1. Y-Pd-Cd compound YPdCd2 (Cmcm), (1 1 3) surface: r2SCAN electron work function 4.0 eV
2. hafnium titanium nitride HfTi4N4 (I4/m), (0 0 1) surface: r2SCAN+rVV10 electron work function 2.9 eV
3. ZrAs (Fm-3m), (100) surface: r2SCAN+rVV10 electron work function 3.8 eV
4. scandium iron boride Sc3Fe7B2 (R-3m), (01-18) surface: r2SCAN electron work function 3.9 eV